First-principles data

Formula & Symmetry & System & Theory & Calculated band-gap energy [eV] \\
\hline
tetragonal Ag$_{3}$Pt$_{2}$ (101) surface & No. 139 & 8.3 Å film & HSE06 hybrid DFT & 0.00 \\
tetragonal Au$_{2}$BaGa$_{2}$ (100) surface & No. 139 & 4.5 Å film & r2SCAN meta-GGA & 0.00 \\